DFT results

Formula  System  Theory  Remark  Pseudocubic lattice parameter, shortest axis [Å]  Second-longest pseudocubic lattice parameter [Å]  Longest cell edge in the pseudocubic setting [Å]
Mg-doped polar orthorhombic ZrO₂ (Pca2₁) with Mg on 3.12% of cation sites and charge-compensating vacancies on 1.56% of O sites  clamped to the polar phase's (111) plane at -1% biaxial strain, in its own lowest orientation, one quasi-random Zr31MgO63 cell  LDA  not checked against measurements  5.004  5.024  5.183